Computed values

CrYF6 [R-3, No. 148] by DFT-r2SCAN (remark: without LO-TO splitting) => highest Γ-point phonon frequency 651 cm⁻¹
Ti4Pt3Cu [Pmmm] by DFT-r2SCAN => lowest Γ-point phonon frequency excluding acoustic modes (imaginary reported as negative) 32.09 cm⁻¹
NbP2 [C2/m], +0.5% biaxial strain in the (001) plane by DFT-HSE06 (remark: doubtful: the cell isn't fully relaxed) => atomic volume 15.8 Å³/atom
Re3SnGe2 [P6/mmm], on the lattice of Mn3SnGe2 by TM => density of electronic states g(E) within roughly 0.2 eV on either side of the Fermi level 0.694 states/eV per atom
In4NP2Bi [P3m1, No. 156] by SCAN (remark: doubtful) => density of electronic states g(E) within roughly 0.2 eV on either side of the Fermi level 0.160 states/eV per atom
TiPdNiAu [I-4m2] by DFT-HSE06 => formation energy -0.48 eV/atom
BaNa4P2 [R-3m, No. 166] by DD-RSH-CAM => calculated bandgap 1.50 eV
CuNiZr [I4mm, No. 107], at the lattice parameters of TiNiCu by DFT-r2SCAN => average distance from each atom to its closest neighbor 2.507 Å, average nearest-neighbor distance at the 10-coordinate Zr site 2.582 Å